First-principles data

Mg2CoAl8 in P4/mmm | r²SCAN | net magnetization 0.00 μ_B/atom
Hg2SiTe4 in I-4 | r²SCAN+rVV10 | net magnetization 0.00 μ_B/atom
ordered Cd0.8Zn0.2Te in I-4 | HSE | net magnetization 0.00 μ_B/atom
NdZnSbO in P4/nmm | HSEsol (remark: 4f moments left out) | net magnetization 0.00 μ_B/atom